DFT results

Within r2SCAN with HSE06 band edges, substitutional P on the Cu site (P_Cu) in cuprite (Cu₂O) (remark: spin-orbit coupling matters here, and is left out; a charge may not be stable; the carriers probably lie mostly on the host's atoms) is found to have a (−/2−) CTL above the VBM of 1.74 eV and a (−/2−) CTL below the CBM of 0.29 eV. Interstitial Pt in 4H-SiC (P63mc) (net spin 1 μB at charge +1 and 0 μB at charge 0) was studied in DD-r2SCAN, where its (+/0) CTL above the VBM equals 1.22 eV and its (+/0) CTL below the CBM equals 2.28 eV. Within HSE06, substitutional Te on the Ge site (Te_Ge) in GeSi₃ (P4̄m2) (ordered alloy) (remark: not converged with the cell's size; a less sure level; may be too deep; this method missed its lab check) is found to have a (+/0) CTL above the VBM of 0.90 eV and a (+/0) CTL below the CBM of 0.02 eV. the Cu interstitial defect in hydrogenated amorphous silicon nitride with excess Si (SiN:H, 13 at.% H) (ground-state site in each structural model, averaged over models) was studied in r2SCAN+rVV10 on r2SCAN geometries (remark: not checked against measurements; the glass is a bond-switching model; the guest binds to a flaw of the glass in some cells), where its (+/−) CTL above the VBM equals 1.34 eV. Within HSE06 (relaxed in HSE06), oxygen interstitial (O_i) in a-In-Ga-Zn-O with In:Ga:Zn = 4:1:1 (site relaxing to a peroxide at q = 0, d(O–In) = 2.21, 2.24 Å on the first O and 2.16, 2.19, 2.36 Å on the second) (remark: a learned potential made the glass; not checked against measurements, and a related check on crystals missed; one site in one model) is found to have a (0/2−) CTL above the VBM of 1.58 eV. Substitutional S on the O site (S_O) in t-ZrO₂ was studied in r2SCAN with HSE06 band edges (remark: the host's gap may be too narrow), where its (2+/0) CTL above the VBM equals 2.55 eV and its (2+/0) CTL below the CBM equals 3.16 eV. Within HSE06, Ni_Pt in free-standing monolayer 1T-PtS₂ (remark: such values missed their lab check) is found to have a (−/2−) CTL above the VBM of 2.77 eV, a (−/2−) CTL below the CBM of -0.08 eV and a position of the -1/-2 defect transition level relative to E_vac of -4.25 eV. Mn on Ga's site in wurtzite GaN (P63mc) (net spin 4 μB at charge 0 and 5 μB at charge -1) was studied in r2SCAN (remark: this method missed its lab check), where its (0/−) CTL above the VBM equals 1.42 eV and its (0/−) CTL below the CBM equals 0.94 eV. When GaN (P63mc) is measured, the defect level above the valence band is 1.8 eV (for Mn, acceptor ionization energy) and the defect level below the conduction band is 1.9 eV (film, for Mn, acceptor, optical absorption threshold). Within HSE06, a Zn substitutional on B in cubic BAs (No. 216) (remark: may be too deep; not checked against measurements) is found to have a (0/−) CTL above the VBM of 0.39 eV and a (0/−) CTL below the CBM of 1.44 eV. Interstitial N (Nᵢ) in zinc-blende AlSb was studied in DD-RSH-CAM (remark: a lower state may be missing; spin-orbit coupling matters here, and is left out; a charge may not be stable; this method missed its lab check), where its (+/0) CTL above the VBM equals 0.11 eV and its (+/0) CTL below the CBM equals 1.68 eV. Substitutional Cr on the Ti site (Cr_Ti) in cubic perovskite SrTiO₃ was studied in r2SCAN with HSE06 band edges (remark: less sure for a partly filled d or f shell; the host's gap is unsure; this method missed its lab check), where its (2+/+) CTL above the VBM equals 1.00 eV, its (2+/+) CTL below the CBM equals 2.33 eV, its (+/0) CTL above the VBM equals 1.29 eV, its (+/0) CTL below the CBM equals 2.04 eV, its (0/−) CTL above the VBM equals 1.63 eV and its (0/−) CTL below the CBM equals 1.70 eV. Within r2SCAN+rVV10 + SOC, Cl_Se in freestanding 1L WSe₂ (2H phase, biaxial strain ε = +2%) (remark: depends on the cell's size; a carrier spreads over the cell; such values missed their lab check) is found to have a (+/0) CTL above the VBM of 0.75 eV, a (+/0) CTL below the CBM of 0.42 eV and a position of the +1/0 defect transition level relative to E_vac of -4.42 eV. Within HSE06 + a hydrogenic model with r2SCAN's band mass, interstitial H in wurtzite ZnO (P63mc) (remark: the host's gap may be too narrow) is found to have a (+/0) CTL above the VBM of 2.51 eV and a (+/0) CTL below the CBM of 0.03 eV. Experiment gives ZnO (P63mc) a defect level below the conduction band of 46 meV (for H, donor, interstitial) and a defect level below the conduction band of 0.05 eV (for H, donor, interstitial). Within DD-RSH-CAM, substitutional Gd on the W site (Gd_W) in tungstenite (WS₂) (P6₃/mmc) (remark: the carriers may be the host's own; not converged with the cell's size; this method missed its lab check; 4f levels left out) is found to have a (−/2−) CTL above the VBM of 0.94 eV and a (−/2−) CTL below the CBM of 0.68 eV. Within HSE06, the N-H pair (Nᵢ–Hᵢ) in monoclinic HfO₂ (energetically preferred configuration in each charge state) (remark: not checked against measurements) is found to have a (2+/0) CTL above the VBM of 2.09 eV, a d(ET − EV)/dp, +2/0 level of -8 meV/GPa and a pressure coefficient of EC − ε(+2/0) of 8 meV/GPa. N_S in free-standing monolayer Janus 2H-MoSSe was studied in r2SCAN+rVV10 + SOC (remark: such values missed their lab check), where its (+/0) CTL above the VBM equals -0.08 eV, its (+/0) CTL below the CBM equals 1.67 eV, its position of the +1/0 defect transition level relative to E_vac equals -5.89 eV, its (0/−) CTL above the VBM equals 0.86 eV, its (0/−) CTL below the CBM equals 0.73 eV and its position of the 0/-1 defect transition level relative to E_vac equals -4.95 eV. Within DD-RSH-CAM, interstitial Cu (Cuᵢ) in c-BN (remark: a lower state may be missing; less sure for a partly filled d or f shell; this method missed its lab check) is found to have a (2+/+) CTL above the VBM of 1.26 eV and a (2+/+) CTL below the CBM of 5.28 eV. Within r2SCAN+rVV10 + SOC, substitutional Sn on the Se site in freestanding InSe monolayer (remark: such values missed their lab check) is found to have a (2+/+) CTL above the VBM of -0.61 eV, a (2+/+) CTL below the CBM of 2.66 eV, a position of the +2/+1 defect transition level relative to E_vac of -6.85 eV, a (+/0) CTL above the VBM of 0.18 eV, a (+/0) CTL below the CBM of 1.87 eV and a position of the +1/0 defect transition level relative to E_vac of -6.06 eV. Within PBEsol on r2SCAN geometries, amorphous GeO₂ with one added Al atom (ground-state site in each structural model, averaged over models) (remark: not checked against measurements; a learned potential made the glass) is found to have a (3+/+) CTL above the VBM of 0.74 eV. Interstitial Ni in alpha-GeSe (Pnma) was studied in r2SCAN+rVV10 with HSE06 band edges (remark: a lower state may be missing; less sure for a partly filled d or f shell; a charge may not be stable), where its (2+/+) CTL above the VBM equals 0.15 eV and its (2+/+) CTL below the CBM equals 1.20 eV. Within HSE06, Al_Sn in free-standing monolayer 1T-SnSe₂ (remark: such values missed their lab check) is found to have a (+/−) CTL above the VBM of 0.70 eV, a (+/−) CTL below the CBM of 0.82 eV and a position of the +1/-1 defect transition level relative to E_vac of -5.88 eV. Interstitial O (Oᵢ) in wurtzite AlN (energetically preferred configuration in each charge state) was studied in r2SCAN (remark: the same atoms are lower as another defect; not checked against measurements), where its (+/0) CTL above the VBM equals 0.54 eV, its d(ET − EV)/dp, +1/0 level equals -9 meV/GPa and its pressure coefficient of EC − ε(+1/0) equals 51 meV/GPa. one N atom replacing one O atom in a-InGaZnO₄ at a reduced density of 5.53 g/cm³ (O site coordinated by two Zn (2.07, 2.17 Å) and two In (2.09, 2.15 Å) in the pristine host) was studied in HSE06 (remark: a learned potential made the glass; not checked against measurements, and a related check on crystals missed; one site in one model), where its (+/−) CTL above the VBM equals 1.54 eV. isolated Pt adatom on an unsupported 1T-HfS₂ monolayer was studied in r2SCAN+rVV10 (remark: such values missed their lab check), where its (2+/+) CTL above the VBM equals -0.31 eV, its (2+/+) CTL below the CBM equals 1.94 eV, its position of the +2/+1 defect transition level relative to E_vac equals -7.02 eV, its (+/0) CTL above the VBM equals 0.09 eV, its (+/0) CTL below the CBM equals 1.54 eV and its position of the +1/0 defect transition level relative to E_vac equals -6.62 eV. Interstitial W (Wᵢ) in rutile SnO₂ was studied in r2SCAN with HSE06 band edges (remark: a lower state may be missing; spin-orbit coupling matters here, and is left out; less sure for a partly filled d or f shell; an unsure finite-size correction; the host's gap may be too narrow; the guest may have taken a host atom's site), where its (6+/4+) CTL above the VBM equals 1.09 eV and its (6+/4+) CTL below the CBM equals 1.76 eV. La on Mg's site in MgZn7Se8 (F-43m) (an ordered alloy) was studied in r2SCAN with HSE06 band edges + a hydrogenic model with r2SCAN's band mass (remark: less sure for a partly filled d or f shell; the host's gap may be too narrow; this method missed its lab check), where its (+/0) CTL above the VBM equals 2.47 eV and its (+/0) CTL below the CBM equals 0.02 eV. Within DD-RSH-CAM, substitutional C on the F site (C_F) in rhombohedral YOF (R3̄m) (remark: the host's gap may be too wide) is found to have a (3+/+) CTL above the VBM of 4.70 eV, a (3+/+) CTL below the CBM of 3.82 eV, a (+/−) CTL above the VBM of 5.23 eV, a (+/−) CTL below the CBM of 3.29 eV, a (−/2−) CTL above the VBM of 5.79 eV and a (−/2−) CTL below the CBM of 2.73 eV. amorphous Si₃N₄ with one added Sn atom (ground-state site in each structural model, averaged over models) was studied in PBEsol on r2SCAN geometries (remark: not checked against measurements; a learned potential made the glass; the guest binds to a flaw of the glass in some cells; this method may prefer other sites; a charge between them is left out, as it didn't stay on the guest), where its (2+/0) CTL above the VBM equals 1.18 eV. Substitutional As on the S site (As_S) in zinc-blende CdS was studied in r2SCAN with HSE06 band edges (remark: may be too deep; a charge may not be stable; this method missed its lab check), where its (2+/+) CTL above the VBM equals 0.31 eV and its (2+/+) CTL below the CBM equals 1.79 eV. Interstitial Al (Alᵢ) in zinc-blende GaAs (F4̄3m) was studied in DD-RSH-CAM (remark: a charge may not be stable; a lower state may be missing; the guest may have taken a host atom's site; spin-orbit coupling matters here, and is left out; this method missed its lab check), where its (3+/+) CTL above the VBM equals 0.25 eV and its (3+/+) CTL below the CBM equals 1.32 eV. Within G0W0 from r2SCAN + r2SCAN relaxation energies, substitutional As on the O site (As_O) in tetragonal BaTiO₃ (Wyckoff 1b site, 2-fold coordinated by Ti, mean neighbour distance 2.05 Å) (remark: the perfect host is probably unstable at 0 K; a charge may not be stable; the host's gap is unsure; not converged with the cell's size; not checked against measurements) is found to have a (0/−) CTL above the VBM of 2.23 eV. Substitutional Ag on the Si site (Ag_Si) in sinoite (Si₂ON₂) was studied in DD-RSH-CAM (remark: less sure for a partly filled d or f shell; an unsure finite-size correction; the carriers may be the host's own; a charge may not be stable; the host's gap may be too wide), where its (3−/5−) CTL above the VBM equals 7.68 eV and its (3−/5−) CTL below the CBM equals 0.43 eV.